Crystal & System & Theory & Remark & Relaxation volume in charge state +1 with the Fermi level at the valence band maximum [Å^3] & Trace of the relaxation volume tensor for q = +1, EF at the CBM [Å^3] & Strain derivative of the defect formation energy, dE_f/dε, for biaxial tension in the (001) plane, q = +1, EF at the VBM [meV/%] & Lowest slope of formation energy vs. tensile strain among defect orientations, uniaxial stress along [100], charge +1, Fermi level at the valence band maximum [meV/%] & Maximum strain derivative of the defect formation energy over orientations, uniaxial tension along [100], charge state +1, Fermi level at the VBM [meV/%] \\
\hline
wurtzite zinc monoxide & N_O-V_Zn associate, in its lowest form at each charge & r2SCAN & not checked against measurements & 12.6 & 14.2 & -130 & -51 & -22 \\